DFT results

Formula & Space group & System & Theory & Intraband plasma frequency ωp (E ∥ c) [eV] & Directionally averaged resistivity–mean free path product [10⁻¹⁶ Ω m²] & ab-plane ρ × λ [10⁻¹⁶ Ω m²] & Bulk resistivity × MFP, c direction [10⁻¹⁶ Ω m²] \\
\hline
CoPtCuNi & P4mm, no. 99 & using the CoPtPdNi cell parameters & DFT-PBE & 4.850 & 7.768 & 6.829 & 10.71 \\